DFT results

r2SCAN run on Cu1 Gd1 Ir1 in Imma finished: Ir quadrupolar coupling magnitude = 619 MHz, highest pure quadrupole resonance frequency of iridium = 324 MHz
r2SCAN+rVV10 run on Ba6Pd2Ga in Fmmm finished: Ga quadrupolar coupling magnitude = 4.57 MHz, highest pure quadrupole resonance frequency of gallium = 2.63 MHz
r2SCAN run on Sc2Ir3Ge in R-3m finished: Ir quadrupolar coupling magnitude = 474 MHz, highest pure quadrupole resonance frequency of iridium = 273 MHz
r2SCAN+rVV10 run on Au1 Rb1 Te1 in P6_3/mmc finished: Au quadrupolar coupling magnitude = 531 MHz, highest pure quadrupole resonance frequency of gold = 265 MHz
r2SCAN run on In3 Ir1 Mg3 Rh2 in P-62m finished: Ir quadrupolar coupling magnitude = 52.7 MHz, highest pure quadrupole resonance frequency of iridium = 26.3 MHz
r2SCAN run on CaIrZn3 in Cmcm finished: Ir quadrupolar coupling magnitude = 731 MHz, highest pure quadrupole resonance frequency of iridium = 376 MHz
r2SCAN run on CaIrCuGe2 in I-4m2 finished: Ir quadrupolar coupling magnitude = 238 MHz, highest pure quadrupole resonance frequency of iridium = 119 MHz
r2SCAN run on Ca2 La1 Pd1 in Cmcm finished: La quadrupolar coupling magnitude = 6.04 MHz, highest pure quadrupole resonance frequency of lanthanum = 1.29 MHz, main component Vzz of the EFG tensor at Pd = -13.1 ×10²¹ V/m², electric field gradient asymmetry η at the palladium nucleus = 0.47, Pd quadrupolar coupling magnitude = 209 MHz, highest pure quadrupole resonance frequency of palladium = 60.2 MHz
r2SCAN run on Gd1 Ge1 Ir1 in Pnma finished: Ir quadrupolar coupling magnitude = 263 MHz, highest pure quadrupole resonance frequency of iridium = 145 MHz
r2SCAN+rVV10 run on BaAuCmSe3 in Cmcm finished: Au quadrupolar coupling magnitude = 117 MHz, highest pure quadrupole resonance frequency of gold = 65.3 MHz
r2SCAN run on Ir1 Ni1 in P4/mmm finished: Ir quadrupolar coupling magnitude = 139 MHz, highest pure quadrupole resonance frequency of iridium = 69.7 MHz
r2SCAN run on Au1 Ge3 La1 in I4mm finished: Au quadrupolar coupling magnitude = 102 MHz, highest pure quadrupole resonance frequency of gold = 51.1 MHz
r2SCAN run on Au2 Pd2 Pt1 in R-3m finished: Au quadrupolar coupling magnitude = 40.2 MHz, highest pure quadrupole resonance frequency of gold = 20.1 MHz
r2SCAN run on Co1 Mg14 Sb1 in P-6m2 finished: Sb quadrupolar coupling magnitude = 89.9 MHz, highest pure quadrupole resonance frequency of antimony = 27.0 MHz
r2SCAN run on Pa2MgIr2 in P4/mbm finished: Ir quadrupolar coupling magnitude = 542 MHz, highest pure quadrupole resonance frequency of iridium = 294 MHz
r2SCAN run on ScRhIr2B in P4/mmm finished: B quadrupolar coupling magnitude = 0.294 MHz, highest pure quadrupole resonance frequency of boron = 0.147 MHz
r2SCAN run on Na1 Ni1 S4 U1 in P2_1/m finished: Ni quadrupolar coupling magnitude = 24.4 MHz, highest pure quadrupole resonance frequency of nickel = 12.8 MHz
r2SCAN+rVV10 run on Br6 Hg1 K2 Pd1 in P2_1/c finished: Hg quadrupolar coupling magnitude = 410 MHz, highest pure quadrupole resonance frequency of mercury = 206 MHz
r2SCAN run on Eu1 Ge2 Ir1 in Cmcm finished: Ir quadrupolar coupling magnitude = 120 MHz, highest pure quadrupole resonance frequency of iridium = 65.8 MHz
r2SCAN run on Cs2 F7 Hg2 in P-1 finished: Hg quadrupolar coupling magnitude = 186 MHz, highest pure quadrupole resonance frequency of mercury = 93.7 MHz
r2SCAN run on Au3 Ir2 Zr3 in P-62m finished: Ir quadrupolar coupling magnitude = 501 MHz, highest pure quadrupole resonance frequency of iridium = 251 MHz, main component Vzz of the EFG tensor at Au = 27.1 ×10²¹ V/m², electric field gradient asymmetry η at the gold nucleus = 0.12, Au quadrupolar coupling magnitude = 358 MHz, highest pure quadrupole resonance frequency of gold = 180 MHz
r2SCAN run on Os1 P4 Ru1 in P2/m finished: Os quadrupolar coupling magnitude = 852 MHz, highest pure quadrupole resonance frequency of osmium = 460 MHz
r2SCAN run on Sr5Ni2Sb in I4/mcm finished: Sb quadrupolar coupling magnitude = 62.7 MHz, highest pure quadrupole resonance frequency of antimony = 18.8 MHz
r2SCAN+rVV10 run on RbHgInBr4 in C2/m finished: Hg quadrupolar coupling magnitude = 42.0 MHz, highest pure quadrupole resonance frequency of mercury = 21.4 MHz